First-principles data

Within rMS-RPBEl, a (010)-oriented surface of Ge₃Si in Pmc2₁ (H-terminated 6.9 Å slab) is found to have an ionization potential of 4.5 eV.
Within LDA, a 2D form of scandium iodide (ScI₃) in R-3 (3-layer stack) is found to have an ionization potential of 6.5 eV.
A (010)-oriented surface of Cd₅S₂SeTe₂ in Cm (4.3 Å thick) was studied in HISS+SOC, where its ionization potential equals 6.4 eV.
A (001)-oriented surface of Ge₂Si in C2 (H-terminated 12.1 Å slab) was studied in HISS, where its ionization potential equals 5.6 eV.
A (100)-oriented surface of Ba₂InO₃Br in P4/nmm (10.6 Å thick) was studied in HSE06, where its ionization potential equals 5.4 eV.
A (100)-oriented surface of inverse perovskite Ba₃GeO in Pnma (7.5 Å thick) was studied in r2SCAN+rVV10, where its ionization potential equals 1.9 eV.
The (11-20) surface of CdZn2Se3 in P3m1 (8.2 Å film) was studied in r2SCAN, where its ionization potential equals 6.0 eV.
A (100)-oriented surface of K₂CdGeO₄ in I-4 (14.7 Å thick) was studied in PBEsol, where its ionization potential equals 5.6 eV.